With rev-vdW-DF2, we obtain for VTi3C2N2 in P4/mmm an electronic DOS in a window of about ±0.2 eV centered on the Fermi energy of 0.431 states/eV per atom.
Calculations on Hf2Al in P6_3/mmc with TPSS yield an electronic DOS in a window of about ±0.2 eV centered on the Fermi energy of 0.826 states/eV per atom.
Calculations on NbSiSb in P4/nmm with LDA yield an electronic DOS in a window of about ±0.2 eV centered on the Fermi energy of 0.199 states/eV per atom.
With HISS, we obtain for SrPtSi2 in R-3m an electronic DOS in a window of about ±0.2 eV centered on the Fermi energy of 0.238 states/eV per atom and an average band velocity magnitude at EF of 8.570 10⁵ m/s.
Calculations on ZrTaGa in Imma with PBEsol yield an electronic DOS in a window of about ±0.2 eV centered on the Fermi energy of 0.765 states/eV per atom, a polycrystalline shear modulus in the Voigt-Reuss-Hill approximation of 78.73 GPa, an aggregate Young's modulus Y (VRH) of 200.4 GPa, a ħω_p (directional average) of 3.589 eV, an orientation-averaged ρλ product of 13.89 10⁻¹⁶ Ω m² and a Hill-averaged Poisson ratio of 0.273.
With LDA, we obtain for NbMoCN in R3m an electronic DOS in a window of about ±0.2 eV centered on the Fermi energy of 0.410 states/eV per atom and an average band velocity magnitude at EF of 5.107 10⁵ m/s.
Calculations on copper tantalum nitride in P4/mmm with AM05+SOC yield an electronic DOS in a window of about ±0.2 eV centered on the Fermi energy of 0.409 states/eV per atom and an average band velocity magnitude at EF of 5.712 10⁵ m/s.
With HSE06, we obtain for ordered Ba0.5Ca0.5ZnGe in P-3m1 an electronic DOS in a window of about ±0.2 eV centered on the Fermi energy of 0.128 states/eV per atom.